RPBE on r2SCAN geometries predicts that K in solid solution in Ni3 Si1 in Pm-3m (rich limits from the elemental reference phases or the onset of spontaneous vacancy formation, neglecting secondary compound phases) (remark: the same calculation in r2SCAN missed its lab check; this route is in doubt) has an equilibrium activation energy of diffusion by Ni vacancies, from its most stable site (Ni-rich) of 3.52 eV and an equilibrium activation energy of diffusion by Ni vacancies, from its most stable site (Si-rich) of 1.30 eV.